Computed values

F<sub>4</sub>IRbSn<sub>2</sub> in C2/m, No. 12
functional: HSE06
calculated E<sub>g</sub>: 3.29 eV

Al<sub>2</sub>FO<sub>5</sub>Ta in C2/m, No. 12
functional: HSE06
calculated E<sub>g</sub>: 5.71 eV

Nb<sub>3</sub>O<sub>6</sub>Sr in P-62m, No. 189
functional: r2SCAN
calculated E<sub>g</sub>: 0.00 eV

Ir<sub>2</sub>Na<sub>3</sub>O<sub>9</sub>Sc in C2/c, No. 15
functional: r2SCAN
calculated E<sub>g</sub>: 0.37 eV